Computed values

the gas-phase reaction Te(vinyl)2 → TeH(vinyl) + C2H2 was studied in ωB97M(2)//PBE0-D3(BJ) (remark: not checked against measurements), where its ΔH_rxn at 298 K equals 145.1 kJ mol⁻¹.